bare Pnma-NiSi(010) (shortest cell edge along b), surface Ni atom (bonded to 4 Si, and to Si of the adsorbate; level with the adsorbate-free surface's top heavy atom) beside reacted Si2H6 (split into H4Si2 (on Ni) and 2 × H (on Si)), adsorption density 0.89 nm⁻² by RPBE ΔSCF on r²SCAN+rVV10 geometries (remark: its lab check passed, but had no case like this; the thin slab distorts; the surface is metastable, as it has a lower form; its calibration, in a metal, may not carry over; other products may be lower) => Ni 2p3/2 BE (vs. E_F, one-point calibration to experiment) 853.29 eV
bare NiAl (110) substrate, surface Ni atom (bonded to 6 Al and 4 Ni, and to Ga of the adsorbate; 0.2 Å below the adsorbate-free surface's top heavy atom; one of 2 alike) beside reacted GaEt3 (split into C4H10Ga (on Al and Ni) and C2H5 (on Al and Ni)), adsorption density 1.08 nm⁻² by RPBE ΔSCF on r²SCAN+rVV10 geometries (remark: its lab check passed, but had no case like this; other products may be lower) => Ni 2p3/2 BE (vs. E_F, one-point calibration to experiment) 852.79 eV, Ni 2p3/2 binding energy shift relative to the substrate peak -0.08 eV
clean Ni(100) by r²SCAN ΔSCF on r²SCAN+rVV10 geometries (remark: its calibration, in a metal, may not carry over) => nickel 2p3/2 photoemission binding energy E_b of the bulk interior line, on a Fermi-referenced scale anchored to one measured line 852.14 eV